Computed values

Rb2Li7BO6 in Amm2, No. 38 / a learned potential, on a structure that the potential relaxed and DFT didn't / V_MLIP (MLIP-relaxed geometry, not DFT-relaxed): 11.18 Å3/atom / energy of formation ΔE_f from a machine-learned interatomic potential at the geometry optimized with that potential rather than DFT: -2.096 eV atom⁻¹ / machine-learned force field energy above the hull of competing phases (MLFF-optimised geometry, not optimised by DFT): 80 meV atom⁻¹
Be2B2O5 in Fmm2 / a learned potential, on a structure that the potential relaxed and DFT didn't / V_MLIP (MLIP-relaxed geometry, not DFT-relaxed): 11.09 Å3/atom / energy of formation ΔE_f from a machine-learned interatomic potential at the geometry optimized with that potential rather than DFT: -2.780 eV atom⁻¹ / machine-learned force field energy above the hull of competing phases (MLFF-optimised geometry, not optimised by DFT): 122 meV atom⁻¹
LaPtBe in Pnma, No. 62 / a learned potential, on a structure that the potential relaxed and DFT didn't / V_MLIP (MLIP-relaxed geometry, not DFT-relaxed): 19.97 Å3/atom / energy of formation ΔE_f from a machine-learned interatomic potential at the geometry optimized with that potential rather than DFT: -0.691 eV atom⁻¹ / machine-learned force field energy above the hull of competing phases (MLFF-optimised geometry, not optimised by DFT): 107 meV atom⁻¹
Na6Li4Cr5F24 in I4_1/a, No. 88 / a learned potential, on a structure that the potential relaxed and DFT didn't / V_MLIP (MLIP-relaxed geometry, not DFT-relaxed): 11.14 Å3/atom / energy of formation ΔE_f from a machine-learned interatomic potential at the geometry optimized with that potential rather than DFT: -3.029 eV atom⁻¹ / machine-learned force field energy above the hull of competing phases (MLFF-optimised geometry, not optimised by DFT): 28 meV atom⁻¹
LiCoGe in Pnma, No. 62 / a learned potential, on a structure that the potential relaxed and DFT didn't / V_MLIP (MLIP-relaxed geometry, not DFT-relaxed): 13.93 Å3/atom / energy of formation ΔE_f from a machine-learned interatomic potential at the geometry optimized with that potential rather than DFT: -0.233 eV atom⁻¹ / machine-learned force field energy above the hull of competing phases (MLFF-optimised geometry, not optimised by DFT): 56 meV atom⁻¹
Fe2HfN3 in P3m1, No. 156 / a learned potential, on a structure that the potential relaxed and DFT didn't / V_MLIP (MLIP-relaxed geometry, not DFT-relaxed): 12.75 Å3/atom / energy of formation ΔE_f from a machine-learned interatomic potential at the geometry optimized with that potential rather than DFT: -0.483 eV atom⁻¹ / machine-learned force field energy above the hull of competing phases (MLFF-optimised geometry, not optimised by DFT): 234 meV atom⁻¹
K3CuO3 in P-62m, No. 189 / a learned potential, on a structure that the potential relaxed and DFT didn't / V_MLIP (MLIP-relaxed geometry, not DFT-relaxed): 17.90 Å3/atom / energy of formation ΔE_f from a machine-learned interatomic potential at the geometry optimized with that potential rather than DFT: -1.112 eV atom⁻¹ / machine-learned force field energy above the hull of competing phases (MLFF-optimised geometry, not optimised by DFT): 117 meV atom⁻¹
NbPdP8 in P-31c, No. 163 / a learned potential, on a structure that the potential relaxed and DFT didn't / V_MLIP (MLIP-relaxed geometry, not DFT-relaxed): 15.63 Å3/atom / energy of formation ΔE_f from a machine-learned interatomic potential at the geometry optimized with that potential rather than DFT: -0.387 eV atom⁻¹ / machine-learned force field energy above the hull of competing phases (MLFF-optimised geometry, not optimised by DFT): -6 meV atom⁻¹
LuCo3Ni2 in P6/mmm, No. 191 / a learned potential, on a structure that the potential relaxed and DFT didn't / V_MLIP (MLIP-relaxed geometry, not DFT-relaxed): 13.26 Å3/atom / energy of formation ΔE_f from a machine-learned interatomic potential at the geometry optimized with that potential rather than DFT: -0.201 eV atom⁻¹ / machine-learned force field energy above the hull of competing phases (MLFF-optimised geometry, not optimised by DFT): 51 meV atom⁻¹
Ba3MgMn2O6 in C2, No. 5 / a learned potential, on a structure that the potential relaxed and DFT didn't / V_MLIP (MLIP-relaxed geometry, not DFT-relaxed): 17.23 Å3/atom / energy of formation ΔE_f from a machine-learned interatomic potential at the geometry optimized with that potential rather than DFT: -2.632 eV atom⁻¹ / machine-learned force field energy above the hull of competing phases (MLFF-optimised geometry, not optimised by DFT): 33 meV atom⁻¹
LiNiCuSb in F-43m, No. 216 / a learned potential, on a structure that the potential relaxed and DFT didn't / V_MLIP (MLIP-relaxed geometry, not DFT-relaxed): 13.78 Å3/atom / energy of formation ΔE_f from a machine-learned interatomic potential at the geometry optimized with that potential rather than DFT: -0.291 eV atom⁻¹ / machine-learned force field energy above the hull of competing phases (MLFF-optimised geometry, not optimised by DFT): 80 meV atom⁻¹
Rb2AuSn2 in I-4, No. 82 / a learned potential, on a structure that the potential relaxed and DFT didn't / V_MLIP (MLIP-relaxed geometry, not DFT-relaxed): 43.24 Å3/atom / energy of formation ΔE_f from a machine-learned interatomic potential at the geometry optimized with that potential rather than DFT: -0.206 eV atom⁻¹ / machine-learned force field energy above the hull of competing phases (MLFF-optimised geometry, not optimised by DFT): 98 meV atom⁻¹